Calculated properties

When CsGeAs (space group P3m1) is calculated with PBEsol+D3, the shear modulus (VRH average) is 19.67 GPa, the Hill-averaged Young's modulus is 49.77 GPa, the second-order elastic constant C11 is 66.34 GPa, the second-order elastic constant C12 is 19.67 GPa and the second-order elastic constant C13 is 22.64 GPa. We ran PET-OMAD-S (machine-learned potential) on AlIn2La (space group P4/mmm, No. 123) and found that its shear modulus (VRH average) is 28.96 GPa, its Hill-averaged Young's modulus is 75.75 GPa, its second-order elastic constant C11 is 90.52 GPa, its second-order elastic constant C12 is 58.67 GPa, its second-order elastic constant C13 is 50.61 GPa and its second-order elastic constant C33 is 90.94 GPa. When Ni3Sr2 (space group P-3m1, No. 164) is calculated with PET-OMat-S (machine-learned potential), the shear modulus (VRH average) is 18.94 GPa, the Hill-averaged Young's modulus is 49.86 GPa, the second-order elastic constant C11 is 114.5 GPa, the second-order elastic constant C12 is 41.61 GPa, the second-order elastic constant C13 is 13.18 GPa and the second-order elastic constant C33 is 66.29 GPa. When Hf3S5Se (space group Cm, No. 8) is calculated with PET-MAD-S 1.6+D3(BJ) (machine-learned potential), the shear modulus (VRH average) is 22.47 GPa, the Hill-averaged Young's modulus is 55.23 GPa and the Poisson's ratio (Hill) is 0.229. When Sc2S2Se (space group Immm) is calculated with PET-OMat-S+D3(BJ) (machine-learned potential), the shear modulus (VRH average) is 33.65 GPa, the Hill-averaged Young's modulus is 84.07 GPa, the Poisson's ratio (Hill) is 0.249, the polycrystalline longitudinal sound velocity is 5.336 km s⁻¹, the v_t (polycrystal) is 3.084 km s⁻¹ and the elastic Debye temperature θ_D is 364.5 K. When LaS3TeTl2Y (space group Pm, No. 6) is calculated with PET-MAD-S 1.6 (machine-learned potential), the shear modulus (VRH average) is 17.09 GPa, the Hill-averaged Young's modulus is 43.46 GPa, the highest Γ-point phonon frequency of the simulation cell is 250.3 cm⁻¹, the excess enthalpy over a mechanical mixture of P2/m LaYTl2S4 and P2/m LaYTl2Te4 is 16.12 meV/atom, the Poisson's ratio (Hill) is 0.271 and the polycrystalline longitudinal sound velocity is 3.049 km s⁻¹. When GeSe3Sn2 (space group P3m1, No. 156) is calculated with DFT (LDA), the shear modulus (VRH average) is 26.74 GPa, the Hill-averaged Young's modulus is 68.09 GPa, the second-order elastic constant C11 is 107.3 GPa, the second-order elastic constant C12 is 25.70 GPa, the second-order elastic constant C13 is 35.13 GPa and the second-order elastic constant C33 is 58.21 GPa. We ran MACE-MPA-0 (machine-learned potential) on AgLaSSe (space group R-3m, No. 166) (remark: doubtful: the cell is unstable against strain in DFT) and found that its shear modulus (VRH average) is 13.09 GPa, its Hill-averaged Young's modulus is 36.42 GPa, its second-order elastic constant C11 is 84.19 GPa, its second-order elastic constant C12 is 48.32 GPa, its second-order elastic constant C13 is 40.89 GPa and its second-order elastic constant C33 is 74.59 GPa. We ran DFT-PBEsol on As4Sn3Y (space group Pm-3m, No. 221) and found that its shear modulus (VRH average) is 38.37 GPa, its Hill-averaged Young's modulus is 98.28 GPa, its highest Γ-point phonon frequency of the simulation cell is 203.1 cm⁻¹, its excess enthalpy over a mechanical mixture of Fm-3m SnAs and Fm-3m YAs is 72.14 meV/atom, its Poisson's ratio (Hill) is 0.281 and its polycrystalline longitudinal sound velocity is 4.400 km s⁻¹. When BiMn2 (space group P4/nmm, No. 129) is calculated with PET-OMat-S (machine-learned potential) (remark: not the ground state), the shear modulus (VRH average) is 25.07 GPa, the Hill-averaged Young's modulus is 65.20 GPa, the second-order elastic constant C11 is 84.13 GPa, the second-order elastic constant C12 is 59.02 GPa, the second-order elastic constant C13 is 32.89 GPa and the second-order elastic constant C33 is 78.06 GPa. When CaPY2 (space group R-3m, No. 166) is calculated with MACE-MPA-0 (machine-learned potential), the shear modulus (VRH average) is 11.83 GPa, the Hill-averaged Young's modulus is 31.92 GPa, the second-order elastic constant C11 is 76.69 GPa, the second-order elastic constant C12 is 20.98 GPa, the second-order elastic constant C13 is 18.68 GPa and the second-order elastic constant C33 is 52.81 GPa. When BaPtPb3 (space group I4mm) is calculated with MACE-MPA-0 (machine-learned potential), the shear modulus (VRH average) is 11.81 GPa, the Hill-averaged Young's modulus is 32.22 GPa, the second-order elastic constant C11 is 57.42 GPa, the second-order elastic constant C12 is 29.39 GPa, the second-order elastic constant C13 is 32.60 GPa and the second-order elastic constant C33 is 52.05 GPa. We ran DFT-PBEsol on PbO (space group P63/mmc) and found that its shear modulus (VRH average) is 34.83 GPa, its Hill-averaged Young's modulus is 93.16 GPa, its second-order elastic constant C11 is 131.2 GPa, its second-order elastic constant C12 is 61.94 GPa, its second-order elastic constant C13 is 71.96 GPa and its second-order elastic constant C33 is 210.2 GPa. We ran DFT-HSE06 on AlPd2Sn3 (space group Pn-3m, No. 224) and found that its shear modulus (VRH average) is 27.52 GPa, its Hill-averaged Young's modulus is 75.26 GPa, its highest Γ-point phonon frequency of the simulation cell is 190.3 cm⁻¹, its Poisson's ratio (Hill) is 0.367, its polycrystalline longitudinal sound velocity is 4.100 km s⁻¹ and its v_t (polycrystal) is 1.878 km s⁻¹. We ran SevenNet-l3i5 (machine-learned potential) on FeMn3Ni2 (space group P4/mmm, No. 123) (remark: doubtful: it relaxed to a cell whose proportions differ from the given one's by over 8%) and found that its shear modulus (VRH average) is 60.06 GPa, its Hill-averaged Young's modulus is 167.6 GPa, its second-order elastic constant C11 is 328.4 GPa, its second-order elastic constant C12 is 311.3 GPa, its second-order elastic constant C13 is 206.7 GPa and its second-order elastic constant C33 is 328.8 GPa. We ran SevenNet-0 (machine-learned potential) on BaPdO3 (space group P6322) and found that its shear modulus (VRH average) is 26.51 GPa, its Hill-averaged Young's modulus is 71.52 GPa, its second-order elastic constant C11 is 108.5 GPa, its second-order elastic constant C12 is 66.84 GPa, its second-order elastic constant C13 is 58.82 GPa and its second-order elastic constant C33 is 123.5 GPa. When GaIn2As2Sb (space group I-4m2) is calculated with DFT-PBEsol, the shear modulus (VRH average) is 25.68 GPa, the Hill-averaged Young's modulus is 66.39 GPa, the second-order elastic constant C11 is 91.60 GPa, the second-order elastic constant C12 is 26.75 GPa, the second-order elastic constant C13 is 41.54 GPa and the second-order elastic constant C33 is 76.90 GPa. When AlN4PZn2 (space group I-4, No. 82) is calculated with PET-OMAD-S (machine-learned potential), the shear modulus (VRH average) is 107.3 GPa, the Hill-averaged Young's modulus is 271.4 GPa, the second-order elastic constant C11 is 284.3 GPa, the second-order elastic constant C12 is 143.2 GPa, the second-order elastic constant C13 is 146.6 GPa and the second-order elastic constant C33 is 287.1 GPa. When S8SiSn6 (space group F-43m, No. 216) is calculated with rVV10, the shear modulus (VRH average) is 8.56 GPa, the Hill-averaged Young's modulus is 21.28 GPa, the second-order elastic constant C11 is 21.81 GPa, the second-order elastic constant C12 is 9.82 GPa, the second-order elastic constant C44 is 10.86 GPa and the highest Γ-point phonon frequency of the simulation cell is 510.5 cm⁻¹. We ran PET-OMat-S (machine-learned potential) on AsRuTa (space group F-43m, No. 216) and found that its shear modulus (VRH average) is 48.37 GPa, its Hill-averaged Young's modulus is 133.0 GPa, its second-order elastic constant C11 is 224.2 GPa, its second-order elastic constant C12 is 154.4 GPa, its second-order elastic constant C44 is 60.17 GPa and its Poisson's ratio (Hill) is 0.375. When Cu2Se3Ti (space group C2/m, No. 12) is calculated with PET-OMat-S (machine-learned potential), the shear modulus (VRH average) is 25.08 GPa, the Hill-averaged Young's modulus is 64.16 GPa, the Poisson's ratio (Hill) is 0.279, the polycrystalline longitudinal sound velocity is 3.772 km s⁻¹, the v_t (polycrystal) is 2.088 km s⁻¹ and the elastic Debye temperature θ_D is 255.9 K. When LiNa3Se2 (space group P-4m2, No. 115) is calculated with MACE-MPA-0 (machine-learned potential), the shear modulus (VRH average) is 14.72 GPa, the Hill-averaged Young's modulus is 37.35 GPa, the second-order elastic constant C11 is 47.32 GPa, the second-order elastic constant C12 is 17.56 GPa, the second-order elastic constant C13 is 15.72 GPa and the second-order elastic constant C33 is 49.80 GPa. We ran PET-OMAD-S (machine-learned potential) on NbSe4Zr (space group I-4m2, No. 119) and found that its shear modulus (VRH average) is 40.07 GPa, its Hill-averaged Young's modulus is 96.90 GPa, its second-order elastic constant C11 is 233.1 GPa, its second-order elastic constant C12 is 21.87 GPa, its second-order elastic constant C13 is 2.94 GPa and its second-order elastic constant C33 is 67.73 GPa. We ran rVV10 on Ba2CoI6 (space group C2/m, No. 12) and found that its shear modulus (VRH average) is 9.96 GPa, its Hill-averaged Young's modulus is 26.02 GPa, its maximum local spin moment is 2.392 μ_B and its Poisson's ratio (Hill) is 0.306. We ran SevenNet-l3i5 (machine-learned potential) on WMoIrCo (space group Pmmm) and found that its shear modulus (VRH average) is 93.35 GPa, its Hill-averaged Young's modulus is 253.0 GPa, its Poisson's ratio (Hill) is 0.355, its polycrystalline longitudinal sound velocity is 5.181 km s⁻¹, its v_t (polycrystal) is 2.457 km s⁻¹ and its elastic Debye temperature θ_D is 339.4 K. We ran PET-OMat-S (machine-learned potential) on AsBrCl5MgRb (space group P1, No. 1) and found that its shear modulus (VRH average) is 6.57 GPa, its Hill-averaged Young's modulus is 17.22 GPa, its highest Γ-point phonon frequency of the simulation cell is 297.4 cm⁻¹, its excess enthalpy over a mechanical mixture of P312 RbMgAsCl6 and P312 RbMgAsBr6 is -0.496 meV/atom, its Poisson's ratio (Hill) is 0.311 and its polycrystalline longitudinal sound velocity is 3.055 km s⁻¹. When Ga2HfMgO6 (space group R3, No. 146) is calculated with DFT-PBEsol, the shear modulus (VRH average) is 76.66 GPa, the Hill-averaged Young's modulus is 201.4 GPa, the second-order elastic constant C11 is 317.6 GPa, the second-order elastic constant C12 is 157.4 GPa and the second-order elastic constant C13 is 107.3 GPa. When Pt2S5SeTi (space group P3m1, No. 156) is calculated with rVV10, the shear modulus (VRH average) is 29.27 GPa, the Hill-averaged Young's modulus is 72.73 GPa, the second-order elastic constant C11 is 157.8 GPa, the second-order elastic constant C12 is 47.23 GPa, the second-order elastic constant C13 is 24.76 GPa and the second-order elastic constant C33 is 34.83 GPa. When Sr2IrGe (space group Amm2) is calculated with PET-OMAD-S (machine-learned potential), the shear modulus (VRH average) is 19.61 GPa, the Hill-averaged Young's modulus is 51.69 GPa, the Poisson's ratio (Hill) is 0.318, the polycrystalline longitudinal sound velocity is 3.298 km s⁻¹, the v_t (polycrystal) is 1.705 km s⁻¹ and the elastic Debye temperature θ_D is 189.3 K. When SeTe2Zr3 (space group R32, No. 155) is calculated with vdW-DF-C09, the shear modulus (VRH average) is 63.75 GPa, the Hill-averaged Young's modulus is 159.9 GPa, the highest Γ-point phonon frequency of the simulation cell is 237.5 cm⁻¹, the Poisson's ratio (Hill) is 0.254, the polycrystalline longitudinal sound velocity is 5.097 km s⁻¹ and the v_t (polycrystal) is 2.926 km s⁻¹. When S4SiZn2 (space group Fd-3m, No. 227) is calculated with PET-OMat-S (machine-learned potential), the shear modulus (VRH average) is 33.83 GPa, the Hill-averaged Young's modulus is 89.21 GPa, the second-order elastic constant C11 is 107.5 GPa, the second-order elastic constant C12 is 69.23 GPa, the second-order elastic constant C44 is 49.57 GPa and the highest Γ-point phonon frequency of the simulation cell is 411.6 cm⁻¹. We ran DFT-PBEsol on S4Te3Y4 (space group C2/m, No. 12) and found that its shear modulus (VRH average) is 26.40 GPa, its Hill-averaged Young's modulus is 68.34 GPa, its Poisson's ratio (Hill) is 0.294, its polycrystalline longitudinal sound velocity is 4.298 km s⁻¹ and its v_t (polycrystal) is 2.320 km s⁻¹.